| compound | space group | system | theory | result |
|---|---|---|---|---|
| ordered Hg0.25Zn0.75Se | P3m1, no. 156 | point defect Ag(Hg), 1 in 4 | GGA-PBEsol | substitution energy 0.5 eV |
| ordered CuIn0.5Al0.5S2 | I-42m, no. 121 | - | vdW-DF3-opt1 | hole mass (harmonic mean over directions) 0.355 m_e |